Computed values

Formula & Space group & System & Method & Remark & ΔE_f [eV] \\
\hline
Na3BrI2 & Immm & neutral sodium-site vacancy (site 2 of 2), 30-atom cell, from the pure elements & HSE06 hybrid DFT & doubtful: it includes the strain energy of another functional's geometry & 4.31 \\